DFT results

[DFT-PBEsol] HfGe₄SiN₈ (C2/m, no. 12), uniaxial [001] strain of -1.5%: longest N bond length in the first coordination shell = 2.111 angstrom, mean strain normal to the load axis = 0.333 %
[DFT-PBEsol] niobium arsenide (NbAs) (I4₁md, no. 109): density ρ = 8.107 g/cm3, average nearest-neighbor distance = 2.605 angstrom, lattice parameter a = 3.445 angstrom, c = 11.59 angstrom, mean distance between the arsenic site and the 6 closest atoms = 2.610 angstrom [observed: density = 7.93 g/cm³ (tetragonal), a = 3.452, c = 11.68 Å (NbAs type)]
[DFT-PBE] ZrWTaC₃ (P3m1, no. 156): atomic volume = 11.4 Å³ per atom
[PET-OMat-S (machine-learned potential)] Mn4H5 (P-42m): atomic volume = 7.6 Å³ per atom
[MACE-MPA-0 (machine-learned potential)] Ag₂FeNi₃O₈ (R-3m, no. 166): minimum optical phonon frequency ω_min at the Γ point (imaginary modes negative) = 62.98 cm^-1
[PET-OMat-S (machine-learned potential)] Ni3Cu3Sn2 (Pmm2): atomic volume = 13.6 Å³ per atom
[DFT-PBEsol] hexagonal diamond silicon (P6₃/mmc, no. 194), under biaxial strain of -0.75% in the (0001) plane (remark: doubtful): mean high-frequency relative permittivity = 13.42 [observed: unstrained Si (Fd-3m): electronic permittivity = 11.9 (optical frequency)]
[DFT-r2SCAN] In₂GaAlO₆ (P-6m2, no. 187): bulk modulus = 203 GPa
[DFT-PBE] cesium strontium bromide (CsSrBr₃) (Pnma, no. 62): atomic volume = 42.4 Å³ per atom
[SevenNet-0 (machine-learned potential)] ScInSi₂O₇ (C2, no. 5): atomic volume = 12.1 Å³ per atom
[DFT-PBE] SnZn₂Te₃ (I4/mmm, no. 139): E_f = -0.17 eV per atom
[DFT-PBEsol] rutile tin dioxide, under biaxial strain of +1.2% in the (110) plane: lattice parameter a = 4.787 angstrom, c = 3.251 angstrom, density ρ = 6.720 g/cm3, average nearest-neighbor distance = 2.075 angstrom, distance from tin to the closest atom in its first coordination shell = 2.062 angstrom, longest Sn bond length in the first coordination shell = 2.093 angstrom [observed: unstrained SnO2 (cassiterite, P42/mnm): a = 4.73, c = 3.18 Å; unstrained SnO2 (tetragonal, P42/mnm): density = 6.9 g/cm³]
[MS2] Hf₂PtNiSn₂ (R3m, no. 160): calculated minimum direct band gap = 1.117 eV
[rev-vdW-DF2] Pb₂Si₃Ge₅ (I-4m2, no. 119): elastic stiffness c33 = 81.68 GPa, elastic stiffness c44 = 36.53 GPa, Voigt-Reuss-Hill Poisson ratio ν_VRH = 0.251, polycrystalline P-wave velocity = 4.128 km/s, transverse acoustic velocity v_T in polycrystalline form = 2.379 km/s, Debye characteristic temperature from elastic data = 264.8 K
[PBE+D3(BJ)] rhombohedral Sb2Se3 (R-3m): Hill shear modulus = 26.59 GPa, Young's modulus (Voigt–Reuss–Hill average) = 65.73 GPa, elastic stiffness c11 = 94.13 GPa, elastic stiffness c12 = 25.17 GPa, elastic stiffness c13 = 25.74 GPa, elastic stiffness c33 = 49.07 GPa
[DFT-PBEsol] ThCr2Si2-type LaCo2P2 (I4/mmm): atomic volume = 15.5 Å³ per atom